Calculated properties

linear response in r²SCAN gives Ag5Sc (C2/m) (spin-orbit: if heavy) an electron-phonon coupling constant λ of 0.24.
r²SCAN with the gap of HSE06, with independent particles gives IrLa6O12 (R-3) an extinction coefficient k of the film at 248 nm of 0.12 and an optical constant n of the film at a wavelength of 248 nm of 2.26.
PBEsol+DMFT at 600 K gives BaMn2Nd2O7 (I4/mmm) a resistivity change with the assumed scattering rate scaled by 0.1 of 5 %, a paramagnetic DMFT electronic thermal conductivity at 600 K of 1.4 W m⁻¹ K⁻¹ and a S²σ (paramagnetic, DMFT, T = 600 K) of 0.1 μW/(cm K²).
hybrid DFT (HSE06) predicts that LiClO4 (lithium perchlorate) (Cmcm) has a theoretical band gap of 8.32 eV.
HSEsol predicts that Ca5Se4S (I-4m2) has a magnetic moment of 0.00 μB per atom.
Eliashberg theory (on r²SCAN's linear response, with PBEsol's spin-orbit correction) predicts that C3HfTa2 (Immm) has a r2SCAN electronic specific heat coefficient γ, including any spin-orbit correction of 6.21 mJ/(mol K²), an anisotropic Eliashberg T_c (r2SCAN, with any spin-orbit correction) of 5.7 K, an electron-phonon coupling constant λ of 0.68, an isotropic Eliashberg T_c of 5.6 K, a r2SCAN Fermi-surface spread of the superconducting gap Δ_k, including any spin-orbit correction of 28 % and a clean-limit λ_L (r2SCAN, SOC-corrected where applicable) of 38 nm.
DFT-PBEsol predicts that Cu4HoNi (P-6m2) (remark: 4f moments left out) has a magnetic moment of 0.00 μB per atom.
mBJ gives InAl2N3 (Cmc21) a theoretical difference between the lowest direct gap and the fundamental band gap in mBJ of 0.02 eV.
r²SCAN's bands fitted to HSE06's (with spin-orbit coupling) predicts that MgP2Zn2 (P-3m1) (temperature: 900, bands: hse06, doping: 21) has an E_g used (HSE06+SOC, < 0 for band overlap) of 1.22 eV.
DFT (r2SCAN) gives Sn5Te6 (C2/m) a bulk elastic modulus of 34 GPa.
r²SCAN+rVV10 predicts that Sb4Se3Te3 (P21/m) has a mean atomic volume of 30.7 Å^3/atom.
hybrid DFT (HSE06) predicts that CdTiO3 (cadmium titanate) (Pna21) has a magnetic moment of 0.00 μB per atom.